First-principles data

C3H8ClNO4 [#14] / HSE06+D3 / shortest N–neighbor distance in the first coordination shell: 1.024 Å / longest N bond length in the first coordination shell: 1.030 Å